Calculated properties

When Ag1 Nb1 (Pm-3m) is calculated with rSCAN (remark: doubtful: it includes the strain energy of another functional's geometry), the energy relative to the Pmma structure is 273.1 meV/atom.
When ordered Si0.5Sn0.5 (P63/mmc) is calculated with PBE (remark: doubtful: it includes the strain energy of another functional's geometry), the energy relative to the Pmma structure is 230.8 meV/atom.
When Hf1 La1 N1 O2 (I212121) is calculated with PBEsol, the energy relative to the Pmma structure is -125.8 meV/atom.
We ran PBE on zinc-blende Si0.5Ge0.5 (F-43m) and found that its energy relative to the Pmma structure is 12.94 meV/atom.